formula; symmetry; case; functional; calculated electronic band gap [eV]
LuHAt2; P63/mmc; at 2 GPa; r2SCAN+D3(BJ); 2.68